Task: estimate the PET-OMat-S (machine-learned potential) result for TaFe2Al (P4/mmm).
Answer: bulk modulus B0 207 GPa

Task: estimate the r2SCAN meta-GGA result for Y2CrPt3Si4 (P-4m2).
Answer: bulk modulus B0 152 GPa